Calculated properties

Within r²SCAN molecular dynamics, a primary knock-on silicon atom in disilicon dinitride oxide (sinoite-type, c < b < a setting, N_3O_1 site, 200-atom supercell, 0 K, PKA direction ~3° from [010], 31° from a nearest-neighbour bond direction, impact parameter 0.9 Å to the N atom 1.5 Å ahead, one run with a 51.4 eV PKA) is found to have a distance of the struck atom from its site (at 3.6 fs) of 0.65 Å, a distance of the struck atom from its site (at 4.84 fs) of 0.85 Å, a distance of the struck atom from its site (at 7.62 fs) of 1.22 Å, a distance of the struck atom from its site (at 10.89 fs) of 1.62 Å, a distance of the struck atom from its site (at 16.4 fs) of 2.21 Å and a distance of the struck atom from its site (at 24.82 fs) of 3.03 Å.

Within r²SCAN molecular dynamics, a primary knock-on aluminum atom in aluminum arsenide (space group F-43m, #216) (primary knock-on atom with 4 bonds to As, initial kinetic energy 17.2 eV, directed along [1 1 0.17], 28° from head-on with a bonded neighbor, aimed 0.5 Å wide of the Al atom 4.0 Å ahead, one 144-atom simulation at 0 K) is found to have a distance of the struck atom from its site (at 404.48 fs) of 4.54 Å.

A primary knock-on indium atom in GaInAs2 (CuAu-ordered zinc blende, PKA bonded to 4 As, 144-atom supercell, 0 K, recoil ≈3° off [001], 50° from the nearest bond direction, impact parameter 2.0 Å to the As atom 1.7 Å ahead, single trajectory at E_PKA = 18.8 eV) was studied in r²SCAN molecular dynamics, where its distance of the struck atom from its site (at 74.12 fs) equals 3.40 Å, its distance of the struck atom from its site (at 112.09 fs) equals 4.11 Å, its distance of the struck atom from its site (at 166.35 fs) equals 4.11 Å, its distance of the struck atom from its site (at 254.4 fs) equals 3.97 Å, its distance of the struck atom from its site (at 375.89 fs) equals 3.96 Å and its distance of the struck atom from its site (at 563.39 fs) equals 4.26 Å.

A primary knock-on gallium atom in gallium antimonide (space group F-43m, #216) (E_PKA = 24.8 eV, one run, T = 0 K, 144 atoms, CN = 4 (Sb), initial velocity along [-1 0.15 0.55], 46° off the PKA→bonded neighbor vector, impact parameter b = 1.2 Å to Sb 4.9 Å ahead) was studied in r²SCAN molecular dynamics, where its distance of the struck atom from its site (at 653.06 fs) equals 0.41 Å, its distance of the struck atom from its site (at 976.9 fs) equals 0.50 Å, its distance of the struck atom from its site (at 1464.4 fs) equals 0.48 Å and its distance of the struck atom from its site (at 2196.99 fs) equals 0.07 Å.

A primary knock-on aluminum atom in aluminium fluoride (α-AlF3, CN = 6 (F), 176 atoms, 0 K, knock-on ~3° from [11-20], 38° from the closest bond, miss distance 0.2 Å to the Al atom 4.8 Å in front, one MD run with 61.6 eV PKA energy) was studied in r²SCAN molecular dynamics, where its distance of the struck atom from its site (at 36.44 fs) equals 3.13 Å, its distance of the struck atom from its site (at 53.77 fs) equals 3.02 Å, its distance of the struck atom from its site (at 81.64 fs) equals 2.81 Å, its distance of the struck atom from its site (at 121.73 fs) equals 2.76 Å, its distance of the struck atom from its site (at 180.29 fs) equals 2.58 Å and its distance of the struck atom from its site (at 272.61 fs) equals 2.85 Å.

A primary knock-on antimony atom in aluminum antimonide (space group F-43m, #216) (E_PKA = 14.3 eV, one run, T = 0 K, 144 atoms, CN = 4 (Al), initial velocity along [0.32 -0.48 1], 26° off the PKA→bonded neighbor vector, impact parameter b = 1.2 Å to Al 2.4 Å ahead) was studied in r²SCAN molecular dynamics, where its distance of the struck atom from its site (at 863.39 fs) equals 0.69 Å and its distance of the struck atom from its site (at 1291.92 fs) equals 0.23 Å.

Within r²SCAN molecular dynamics, a primary knock-on selenium atom in tungsten diselenide (2H stacking, CN = 3 (W), 150-atom cell, 0 K, cell parameters from r2SCAN+rVV10, launched about 3° from a bond line, towards the bonded atom, 3° off the nearest bond, 46° to c, miss distance 0.1 Å from the W atom 2.5 Å in front, one MD trajectory, 35.7 eV PKA) is found to have a distance of the struck atom from its site (at 63.45 fs) of 0.74 Å, a distance of the struck atom from its site (at 93.94 fs) of 1.69 Å, a distance of the struck atom from its site (at 137.82 fs) of 2.43 Å, a distance of the struck atom from its site (at 208.29 fs) of 2.02 Å, a distance of the struck atom from its site (at 310.75 fs) of 0.33 Å and a distance of the struck atom from its site (at 465.52 fs) of 0.64 Å.

Within r²SCAN molecular dynamics, a primary knock-on phosphorus atom in gallium phosphide (space group F-43m, #216) (E_PKA = 17.2 eV, one run, T = 0 K, 144 atoms, CN = 4 (Ga), initial velocity along [0.17 -1 0.01], 48° off the PKA→bonded neighbor vector, impact parameter b = 1.6 Å to Ga 4.2 Å ahead) is found to have a distance of the struck atom from its site (at 4.38 fs) of 0.45 Å, a distance of the struck atom from its site (at 5.51 fs) of 0.56 Å, a distance of the struck atom from its site (at 7.85 fs) of 0.78 Å, a distance of the struck atom from its site (at 11.63 fs) of 1.11 Å, a distance of the struck atom from its site (at 17.23 fs) of 1.55 Å and a distance of the struck atom from its site (at 26.35 fs) of 2.21 Å.

Within r²SCAN molecular dynamics, a primary knock-on tellurium atom in antimony(III) telluride (tetradymite-type host, struck atom bonded to 3 Sb, 140-atom supercell, 0 K, lattice from r2SCAN+rVV10, kick about 3° from [10-10], 64° from a neighbour bond, straight-line path 1.8 Å from the Sb atom 4.9 Å ahead, one MD trajectory after a 8.29 eV recoil) is found to have a distance of the struck atom from its site (at 79.27 fs) of 2.39 Å, a distance of the struck atom from its site (at 120.41 fs) of 2.97 Å, a distance of the struck atom from its site (at 180.41 fs) of 3.41 Å, a distance of the struck atom from its site (at 262.91 fs) of 3.74 Å, a distance of the struck atom from its site (at 397.91 fs) of 3.94 Å and a distance of the struck atom from its site (at 592.91 fs) of 3.63 Å.

A recoiling Si atom in SiO2 (α-quartz structure, bonded to 4 O, 180-atom cell at 0 K, kicked about 3° off [11-20], 56° from pointing at a bonded neighbour, on a line that passes 0.3 Å from the Si atom 4.9 Å ahead, one trajectory after a recoil of 35.7 eV) was studied in r²SCAN molecular dynamics, where its distance of the struck atom from its site (at 37.46 fs) equals 3.65 Å, its distance of the struck atom from its site (at 54.99 fs) equals 4.09 Å, its distance of the struck atom from its site (at 83.77 fs) equals 4.15 Å, its distance of the struck atom from its site (at 124.93 fs) equals 4.00 Å, its distance of the struck atom from its site (at 185.52 fs) equals 3.46 Å and its distance of the struck atom from its site (at 277.55 fs) equals 1.50 Å.